{"compound": "NbW₃Ni₄Ge₄", "space_group": "Pm", "method": "r2SCAN meta-GGA", "mean interatomic distance between niobium and its 16 nearest neighbouring atoms [Å]": 2.931, "mean interatomic distance between tungsten and its 16 nearest neighbouring atoms [Å]": 2.919}